Computed values

DFT-r2SCAN predicts that rhombohedral Zn₂YLi₂As₂ (space group R-3m, No. 166) has a crystallographic density D_x of 5.28 g/cm³, an energy above the convex hull of competing phases of 230 meV atom⁻¹, a cohesive energy of 2.94 eV/atom and a density of states at the Fermi level of 0.23 per eV per atom.
BEEF-vdW gives cubic SnCdPt (space group F-43m, No. 216) a crystallographic density D_x of 10.24 g/cm³ and a density of states at the Fermi level of 0.44 per eV per atom.
DFT-PBEsol gives trigonal Bi₆LiTe₂ (space group P-3m1, No. 164) a crystallographic density D_x of 9.10 g/cm³ and a density of states at the Fermi level of 0.70 per eV per atom.
DFT-PBEsol predicts that TiNbTlC (space group P-6m2) has a crystallographic density D_x of 9.74 g/cm³ and a density of states at the Fermi level of 0.34 per eV per atom.